Calculated properties

zinc-blende GaN (F-43m)
functional: MACE-MPA-0 (machine-learned potential)
ΔE<sub>f</sub>: -0.52 eV/atom
lab value: GaN (P63mc): formation enthalpy = -37.7 kcal/mol, or -0.817 eV/atom (standard heat of formation extracted from N2 equilibrium pressure curve, equilibrium N2 pressure)

(111) Bi<sub>3</sub>Sr surface (Pm-3m), slab thickness = 14.4 Å
functional: revPBE+D3(BJ)
remark: doubtful: it includes the strain energy of another functional's geometry
specific surface energy: 0.79 J m-2